Computed values

compound; symmetry; system; method; migration barrier Em for 3D percolation [eV]
Ba₄Mg(CN₂)₄F₂; P2₁/c; F diffusion via vacancies, ion charge: -1, path: the easiest that leads in all three directions; r2SCAN on a learned potential's paths; 3.27
GdTiO₃; Pnma; Gd diffusion via vacancies, ion charge: 3, path: the easiest that leads in all three directions; r2SCAN+U on a learned potential's paths; 3.31
Cr₅B₃; I4/mcm; Cr diffusion via vacancies, path: the easiest that leads in all three directions; r2SCAN on a learned potential's paths; 2.44
Ba₅Si₈O₂₁; C2/c; Ba diffusion via vacancies, ion charge: 2, path: the easiest that leads in all three directions; r2SCAN on a learned potential's paths; 2.57
V₅Ir; Cmmm; vanadium diffusion via vacancies, path: the easiest that leads in all three directions; r2SCAN on a learned potential's paths; 1.28
wurtzite-derived ZnSiN₂; -; interstitial Zn (Znᵢ) diffusion, ion charge: 2, path: the easiest that leads in all three directions; r2SCAN on a learned potential's paths; 0.25
La5Ge6; Cmmm; Ge migration by the vacancy mechanism, path: the easiest that leads in all three directions; r2SCAN on a learned potential's paths; 3.57
MnSiO₃ clinopyroxene; -; Mn diffusion via vacancies, ion charge: 2, path: the easiest that leads in all three directions; r2SCAN+U on a learned potential's paths; 2.51
MgIrGa₂; P2₁/c; interstitial Mg (Mgᵢ) diffusion, path: the easiest that leads in all three directions; r2SCAN on a learned potential's paths; 1.25
K2NiF4-type Ba₂ZrS₄; -; Ba diffusion via vacancies, ion charge: 2, path: the easiest that leads in all three directions; r2SCAN+rVV10 on a learned potential's paths; 3.43
Cu₂SiS₃; Cmc2₁; Cu diffusion via vacancies, ion charge: 1, path: the easiest that leads in all three directions; r2SCAN on a learned potential's paths; 0.72
SrMn₃(PO₄)₃; Imma; interstitial Sr (Srᵢ) diffusion, ion charge: 2, path: the easiest that leads in all three directions; r2SCAN+U on a learned potential's paths; 3.30